DFT results

Q: What does r²SCAN give for the point defect Mo_Ta in intermetallic MgTiTa (P4/nmm) (1-in-8 replacement)?
A: The DOS near E_F (about ±0.4 eV) is 0.886 states/eV per atom.